crystal  symmetry  system  functional  plasma frequency of the Drude term [eV]
BaMg$_{2}$Pt$_{2}$ intermetallic  I4/mmm, #139  wavelength: 633, thickness: 10  PBE, from the optical spectrum  4.28
LuPtZn intermetallic  Pnma, #62  -  r²SCAN+rVV10, from the optical spectrum  4.37
K$_{2}$Pd$_{2}$In intermetallic  P4/nmm, #129  wavelength: 633, thickness: 10  r²SCAN, from the optical spectrum  3.64
S1 Se1 Ta1  P3m1, #156  -  r²SCAN+rVV10, from the optical spectrum  4.52
Ge1 Sc1 Si1  Cmcm, #63  -  r²SCAN, from the optical spectrum  5.64
SrC$_{6}$H  R3m, #160  -  r²SCAN+rVV10, from the optical spectrum  4.66
CaIn$_{2}$Sn intermetallic  P4/mmm, #123  wavelength: 532, thickness: 10  PBEsol, from the optical spectrum  7.62
Lu1 S1 Se2  Cmcm, #63  -  r²SCAN, from the optical spectrum  7.42
SrPt3P  P4/nmm  -  r²SCAN+rVV10, from the optical spectrum  3.69
BaPtAl  P213  -  r²SCAN, from the optical spectrum  3.08
Cl1 O2 Os1  P4/mmm, #123  wavelength: 633, thickness: 20  PBEsol, from the optical spectrum  6.92
MnP-type PdSi  Pnma  -  r²SCAN, from the optical spectrum  5.46
scandium ruthenium phosphide (ScRuP)  P$\bar{6}$2m, #189  -  r²SCAN, from the optical spectrum  4.10
AgTa3S6  P-62m  -  r²SCAN, from the optical spectrum  2.57
sodium antimonide (NaSb)  P4/mmm, #123  wavelength: 288, thickness: 10  r²SCAN, from the optical spectrum  7.59
tantalum molybdenum sulfide (Ta$_{2}$MoS$_{6}$)  P3m1, #156  -  r²SCAN, from the optical spectrum  3.78
PtZnGa intermetallic  F$\bar{4}$3m, #216  wavelength: 532, thickness: 10  PBE, from the optical spectrum  7.84
Li$_{2}$Mg$_{2}$Ga$_{5}$Al intermetallic  P4/mmm, #123  wavelength: 300, thickness: 10  PBEsol, from the optical spectrum  8.19
gold indium antimonide (Au$_{3}$InSb$_{2}$)  P$\bar{6}$2m, #189  -  r²SCAN+rVV10, from the optical spectrum  4.66
Na$_{2}$InPb intermetallic  P4/mmm, #123  -  r²SCAN+rVV10, from the optical spectrum  7.36
CuSb2  Pa-3  wavelength: 633, thickness: 10  PBEsol, from the optical spectrum  5.47
calcium palladium germanide (CaPd$_{2}$Ge$_{2}$)  P4/nmm, #129  -  r²SCAN, from the optical spectrum  5.33
Hg4BClF3  P1  -  r²SCAN+rVV10, from the optical spectrum  4.88
strontium platinum arsenide (Sr$_{2}$PtAs)  Fm$\bar{3}$m, #225  -  r²SCAN, from the optical spectrum  4.18